Simulation summary

With r2SCAN meta-GGA, we obtain for polar orthorhombic (Pca21) Hf0.5Zr0.5O2 with Y on 6.25% of the cation sites and compensating vacancies on 1.56% of the O sites ((001) film at +1% biaxial strain, one quasi-random Hf15Zr15Y2O63 cell, single domain, axis 1 the long one and 3 along the polarization as counted from fluorite) (remark: not checked against measurements) an effective d33 of a film clamped by its substrate, along the film normal of -4.29 pm/V.

Calculations on ZrO2:Sc (Pca2₁, 6.25% cation-site substitution, 1.56% of O sites vacant for charge balance) (film orientation (001), biaxial strain 0%, alloy model: one Zr30Sc2O63 SQS, domain state: single, tensor axes: 1 = long axis, 3 = P direction from the fluorite reference) with r²SCAN+rVV10 (remark: not checked against measurements) yield an effective d33 of a film clamped by its substrate, along the film normal of -3.77 pm/V.

Calculations on ZrO2:Gd (Pca2₁, 6.25% cation-site substitution, 1.56% of O sites vacant for charge balance) (film orientation (001), biaxial strain +2%, alloy model: one Zr30Gd2O63 SQS, domain state: single, tensor axes: 1 = long axis, 3 = P direction from the fluorite reference) with DFT (PBEsol) (remark: not checked against measurements) yield an effective d33 of a film clamped by its substrate, along the film normal of -5.50 pm/V.

Calculations on Y/Ta co-substituted Pca2₁ Hf0.5Zr0.5O2 (Y on 6.25% of cation sites, Ta on 6.25% of cation sites) (film orientation (001), biaxial strain -2%, alloy model: one Hf14Zr14Y2Ta2O64 SQS, domain state: single, tensor axes: 1 = long axis, 3 = P direction from the fluorite reference) with DFT (PBEsol) (remark: not checked against measurements) yield an effective d33 of a film clamped by its substrate, along the film normal of -2.12 pm/V.

Calculations on wurtzite GaN doped with 33.3% La on the cation sites ((0001) film, +1% biaxial strain, one Ga32La16N48 SQS, single-domain) with DFT (PBEsol) (remark: the same calculation in r2SCAN+rVV10 missed its lab check) yield an effective d33 of a film clamped by its substrate, along the film normal of 7.03 pm/V.

Calculations on wurtzite Al0.67Sc0.33N with Ga on 16.7% of the cation sites ((0001) film at 0% biaxial strain, one quasi-random Al24Sc16Ga8N48 cell, single domain) with r2SCAN meta-GGA (remark: the same calculation in r2SCAN+rVV10 missed its lab check) yield an effective d33 of a film clamped by its substrate, along the film normal of 10.14 pm/V.

With DFT-LDA, we obtain for wurtzite ZnO doped with 8.33% Ca on the cation sites ((0001) film, -3% biaxial strain, one Zn44Ca4O48 SQS, single-domain) (remark: the same calculation in r2SCAN+rVV10 missed its lab check) an effective d33 of a film clamped by its substrate, along the film normal of 3.68 pm/V.

Calculations on wurtzite GaN with Er on 50% of the cation sites (stress-free, one quasi-random Ga24Er24N48 cell, single domain) with DFT-LDA (remark: the same calculation in r2SCAN+rVV10 missed its lab check) yield a film piezoelectric modulus d33,f under substrate clamping, along c of 14.98 pm/V.

Calculations on wurtzite GaN doped with 41.7% Sc on the cation sites ((0001) film, 0% biaxial strain, one Ga28Sc20N48 SQS, single-domain) with DFT (PBEsol) (remark: the same calculation in r2SCAN+rVV10 missed its lab check) yield an effective d33 of a film clamped by its substrate, along the film normal of 10.27 pm/V.

Calculations on wurtzite GaN doped with 16.7% Y on the cation sites ((0001) film, +2% biaxial strain, one Ga40Y8N48 SQS, single-domain) with r2SCAN meta-GGA (remark: the same calculation in r2SCAN+rVV10 missed its lab check) yield an effective d33 of a film clamped by its substrate, along the film normal of 6.54 pm/V.

With DFT-LDA, we obtain for wurtzite GaN doped with 25% Sc on the cation sites ((0001) film, -2% biaxial strain, one Ga36Sc12N48 SQS, single-domain) (remark: the same calculation in r2SCAN+rVV10 missed its lab check) an effective d33 of a film clamped by its substrate, along the film normal of 3.17 pm/V.

Calculations on polar orthorhombic (Pca21) HfO2 with Ce on 6.25% of the cation sites (film orientation (001), biaxial strain -2%, alloy model: one Hf30Ce2O64 SQS, domain state: single, tensor axes: 1 = long axis, 3 = P direction from the fluorite reference) with DFT (PBEsol) (remark: not checked against measurements) yield an effective d33 of a film clamped by its substrate, along the film normal of -2.05 pm/V.

Calculations on wurtzite Al0.67Sc0.33N doped with 8.33% B on the cation sites ((0001) film, -1% biaxial strain, one Al28Sc16B4N48 SQS, single-domain) with DFT-LDA (remark: the same calculation in r2SCAN+rVV10 missed its lab check) yield an effective d33 of a film clamped by its substrate, along the film normal of 10.04 pm/V.

Calculations on Hf0.5Zr0.5O2:Sc (Pca2₁, 6.25% cation-site substitution, 1.56% of O sites vacant for charge balance) (film orientation (001), biaxial strain -3%, alloy model: one Hf15Zr15Sc2O63 SQS, domain state: single, tensor axes: 1 = long axis, 3 = P direction from the fluorite reference) with DFT-LDA (remark: not checked against measurements; functionals disagree widely) yield an effective d33 of a film clamped by its substrate, along the film normal of -1.10 pm/V.

Calculations on Hf0.5Zr0.5O2:Mg (Pca2₁, 3.12% cation-site substitution, 1.56% of O sites vacant for charge balance) (film orientation (001), biaxial strain +2%, alloy model: one Zr16Hf15MgO63 SQS, domain state: single, tensor axes: 1 = long axis, 3 = P direction from the fluorite reference) with DFT (PBEsol) (remark: not checked against measurements) yield an effective d33 of a film clamped by its substrate, along the film normal of -5.66 pm/V.

With r2SCAN meta-GGA, we obtain for O-substituted wurtzite Al0.75Sc0.25N (anion-site fraction 6.25%) with compensating cation vacancies (cation-site fraction 2.08%) ((0001) film, 0% biaxial strain, one Al35Sc12N45O3 SQS, single-domain) (remark: the same calculation in r2SCAN+rVV10 missed its lab check) an effective d33 of a film clamped by its substrate, along the film normal of 7.82 pm/V.

With r2SCAN meta-GGA, we obtain for wurtzite GaN doped with 16.7% La on the cation sites ((0001) film, 0% biaxial strain, one Ga40La8N48 SQS, single-domain) (remark: the same calculation in r2SCAN+rVV10 missed its lab check) an effective d33 of a film clamped by its substrate, along the film normal of 2.98 pm/V.

With DFT (PBEsol), we obtain for polar orthorhombic (Pca21) HfO2 with Sc on 6.25% of the cation sites and compensating vacancies on 1.56% of the O sites ((001) film at +3% biaxial strain, one quasi-random Hf30Sc2O63 cell, single domain, axis 1 the long one and 3 along the polarization as counted from fluorite) (remark: not checked against measurements) an effective d33 of a film clamped by its substrate, along the film normal of -7.14 pm/V.

With r2SCAN meta-GGA, we obtain for polar orthorhombic (Pca21) ZrO2 with uncompensated vacancies on 1.56% of the O sites ((001) film at -2% biaxial strain, Zr32O63 cell, single domain, axis 1 the long one and 3 along the polarization as counted from fluorite) (remark: not checked against measurements) an effective d33 of a film clamped by its substrate, along the film normal of -2.48 pm/V.

With r²SCAN+rVV10, we obtain for hafnium-doped wurtzite Al0.75Sc0.25N (6.25% of the cation sites) with 2.08% compensating cation vacancies ((0001) film, -3% biaxial strain, one Al32Sc12Hf3N48 SQS, single-domain) (remark: this method missed its lab check) an effective d33 of a film clamped by its substrate, along the film normal of 6.93 pm/V.

Calculations on ZrO2:Mg (Pca2₁, 3.12% cation-site substitution, 1.56% of O sites vacant for charge balance) (film orientation (001), biaxial strain +1%, alloy model: one Zr31MgO63 SQS, domain state: single, tensor axes: 1 = long axis, 3 = P direction from the fluorite reference) with DFT (PBEsol) (remark: not checked against measurements) yield an effective d33 of a film clamped by its substrate, along the film normal of -4.97 pm/V.

Calculations on Hf0.5Zr0.5O2:Sc (Pca2₁, 12.5% cation-site substitution, 3.12% of O sites vacant for charge balance) (film orientation (001), biaxial strain 0%, alloy model: one Hf14Zr14Sc4O62 SQS, domain state: single, tensor axes: 1 = long axis, 3 = P direction from the fluorite reference) with r2SCAN meta-GGA (remark: not checked against measurements; functionals disagree widely) yield an effective d33 of a film clamped by its substrate, along the film normal of -1.38 pm/V.

With DFT-LDA, we obtain for Hf0.5Zr0.5O2:Ca (Pca2₁, 6.25% cation-site substitution, 3.12% of O sites vacant for charge balance) (film orientation (001), biaxial strain -2%, alloy model: one Hf15Zr15Ca2O62 SQS, domain state: single, tensor axes: 1 = long axis, 3 = P direction from the fluorite reference) (remark: not checked against measurements) an effective d33 of a film clamped by its substrate, along the film normal of -1.69 pm/V.

Calculations on wurtzite AlN doped with 33.3% Gd on the cation sites ((0001) film, 0% biaxial strain, one Al32Gd16N48 SQS, single-domain) with DFT-LDA (remark: the same calculation in r2SCAN+rVV10 missed its lab check) yield an effective d33 of a film clamped by its substrate, along the film normal of 8.72 pm/V.

With DFT-LDA, we obtain for GaN (wurtzite), Ca content 33.3% and Nb content 16.7% of cation sites (zero pressure, one Ga24Ca16Nb8N48 SQS, single-domain state) (remark: the same calculation in r2SCAN+rVV10 missed its lab check; functionals disagree widely) a film piezoelectric modulus d33,f under substrate clamping, along c of 14.56 pm/V.

With r2SCAN meta-GGA, we obtain for AlN (wurtzite), Zn content 8.33% and Ti content 8.33% of cation sites ((0001) film, -2% biaxial strain, one Al40Zn4Ti4N48 SQS, single-domain) (remark: the same calculation in r2SCAN+rVV10 missed its lab check) an effective d33 of a film clamped by its substrate, along the film normal of 3.20 pm/V.

With r²SCAN+rVV10, we obtain for wurtzite GaN doped with 8.33% Lu on the cation sites ((0001) film, +1% biaxial strain, one Ga44Lu4N48 SQS, single-domain) (remark: this method missed its lab check) an effective d33 of a film clamped by its substrate, along the film normal of 3.77 pm/V.

Calculations on Hf0.5Zr0.5O2:Be (Pca2₁, 3.12% cation-site substitution, 1.56% of O sites vacant for charge balance) (film orientation (111), biaxial strain -2%, alloy model: one Zr16Hf15BeO63 SQS, domain state: single, tensor axes: 1 = long axis, 3 = P direction from the fluorite reference) with DFT (PBEsol) (remark: not checked against measurements) yield an effective d33 of a film clamped by its substrate, along the film normal of -3.15 pm/V.

With r2SCAN meta-GGA, we obtain for polar orthorhombic (Pca21) Hf0.5Zr0.5O2 ((001) film at -3% biaxial strain, one quasi-random Hf16Zr16O64 cell, single domain, axis 1 the long one and 3 along the polarization as counted from fluorite) (remark: not checked against measurements; functionals disagree widely) an effective d33 of a film clamped by its substrate, along the film normal of -0.77 pm/V.

Calculations on polar orthorhombic (Pca21) HfO2 with Ti on 6.25% of the cation sites (film orientation (111), biaxial strain -1%, alloy model: one Hf30Ti2O64 SQS, domain state: single, tensor axes: 1 = long axis, 3 = P direction from the fluorite reference) with r2SCAN meta-GGA (remark: not checked against measurements) yield an effective d33 of a film clamped by its substrate, along the film normal of -1.96 pm/V.

With DFT-LDA, we obtain for ZrO2:In (Pca2₁, 6.25% cation-site substitution, 1.56% of O sites vacant for charge balance) (film orientation (111), biaxial strain -2%, alloy model: one Zr30In2O63 SQS, domain state: single, tensor axes: 1 = long axis, 3 = P direction from the fluorite reference) (remark: not checked against measurements) an effective d33 of a film clamped by its substrate, along the film normal of -3.27 pm/V.

With DFT-LDA, we obtain for polar orthorhombic (Pca21) HfO2 with Si on 9.38% of the cation sites (stress-free, one quasi-random Hf29Si3O64 cell, single domain, axis 1 the long one and 3 along the polarization as counted from fluorite) (remark: not checked against measurements) a film piezoelectric modulus d33,f under substrate clamping, along c of -8.65 pm/V.